* Ba$_4$CrNb$_3$O$_{12}$ in Im$\bar{3}$m, no. 229: r2SCAN+U (remark: metallic, and in good metals electrons carry most of the heat) Pugh's ratio B/G 1.78, longitudinal speed of sound 6.83 km s⁻¹, shear sound velocity 3.87 km s⁻¹, Debye sound velocity v$_D$ 4.31 km s⁻¹, Debye temperature (Θ$_D$) 539 K, minimum lattice contribution to the thermal conductivity 1.4 W/mK
* Ag$_2$TeS$_3$ in Cc, no. 9: r2SCAN Pugh's ratio B/G 2.54, longitudinal speed of sound 2.96 km s⁻¹, shear sound velocity 1.50 km s⁻¹, Debye sound velocity v$_D$ 1.68 km s⁻¹, Debye temperature (Θ$_D$) 175 K, minimum lattice contribution to the thermal conductivity 0.40 W/mK
* NiSeO$_2$ in P1, no. 1: r2SCAN+U Pugh's ratio B/G 1.86, longitudinal speed of sound 4.01 km s⁻¹, shear sound velocity 2.25 km s⁻¹, Debye sound velocity v$_D$ 2.50 km s⁻¹, Debye temperature (Θ$_D$) 303 K, minimum lattice contribution to the thermal conductivity 0.79 W/mK
* La$_5$GeTe$_4$ in I4/m, no. 87: r2SCAN+rVV10 (remark: metallic, and in good metals electrons carry most of the heat) Pugh's ratio B/G 1.92, longitudinal speed of sound 3.98 km s⁻¹, shear sound velocity 2.20 km s⁻¹, Debye sound velocity v$_D$ 2.46 km s⁻¹, Debye temperature (Θ$_D$) 227 K, minimum lattice contribution to the thermal conductivity 0.45 W/mK
* NdSbO$_4$ (neodymium orthoantimonate) in P2$_1$/c, no. 14: r2SCAN Pugh's ratio B/G 4.14, longitudinal speed of sound 5.50 km s⁻¹, shear sound velocity 2.35 km s⁻¹, Debye sound velocity v$_D$ 2.66 km s⁻¹, Debye temperature (Θ$_D$) 334 K, minimum lattice contribution to the thermal conductivity 1.0 W/mK
* Hf$_3$V$_8$Mo in P3m1, no. 156: r2SCAN (remark: metallic, and in good metals electrons carry most of the heat) Pugh's ratio B/G 18.6, longitudinal speed of sound 4.44 km s⁻¹, shear sound velocity 0.99 km s⁻¹, Debye sound velocity v$_D$ 1.14 km s⁻¹, Debye temperature (Θ$_D$) 136 K, minimum lattice contribution to the thermal conductivity 0.57 W/mK
* Sr$_2$Rh$_4$GaSb$_3$ in P$\bar{4}$m2, no. 115: r2SCAN (remark: metallic, and in good metals electrons carry most of the heat) Pugh's ratio B/G 3.65, longitudinal speed of sound 4.23 km s⁻¹, shear sound velocity 1.89 km s⁻¹, Debye sound velocity v$_D$ 2.14 km s⁻¹, Debye temperature (Θ$_D$) 230 K, minimum lattice contribution to the thermal conductivity 0.58 W/mK
* Sr$_5$Pd$_2$Sn in I4/mcm, no. 140: r2SCAN (remark: metallic, and in good metals electrons carry most of the heat) Pugh's ratio B/G 2.13, longitudinal speed of sound 3.27 km s⁻¹, shear sound velocity 1.76 km s⁻¹, Debye sound velocity v$_D$ 1.96 km s⁻¹, Debye temperature (Θ$_D$) 181 K, minimum lattice contribution to the thermal conductivity 0.36 W/mK
* BaSrY$_4$O$_8$ in Pmc2$_1$, no. 26: r2SCAN Pugh's ratio B/G 1.88, longitudinal speed of sound 6.16 km s⁻¹, shear sound velocity 3.44 km s⁻¹, Debye sound velocity v$_D$ 3.83 km s⁻¹, Debye temperature (Θ$_D$) 461 K, minimum lattice contribution to the thermal conductivity 1.2 W/mK
* Cs3Fe2S4 in Pnma: r2SCAN+rVV10 Pugh's ratio B/G 1.94, longitudinal speed of sound 3.30 km s⁻¹, shear sound velocity 1.82 km s⁻¹, Debye sound velocity v$_D$ 2.03 km s⁻¹, Debye temperature (Θ$_D$) 195 K, minimum lattice contribution to the thermal conductivity 0.40 W/mK
* Ti$_3$Mn in P4/mmm, no. 123: r2SCAN (remark: metallic, and in good metals electrons carry most of the heat) Pugh's ratio B/G 2.75, longitudinal speed of sound 6.02 km s⁻¹, shear sound velocity 2.98 km s⁻¹, Debye sound velocity v$_D$ 3.35 km s⁻¹, Debye temperature (Θ$_D$) 401 K, minimum lattice contribution to the thermal conductivity 1.1 W/mK
* Hg2ZnS3 in P3m1: r2SCAN Pugh's ratio B/G 3.40, longitudinal speed of sound 3.65 km s⁻¹, shear sound velocity 1.68 km s⁻¹, Debye sound velocity v$_D$ 1.89 km s⁻¹, Debye temperature (Θ$_D$) 196 K, minimum lattice contribution to the thermal conductivity 0.47 W/mK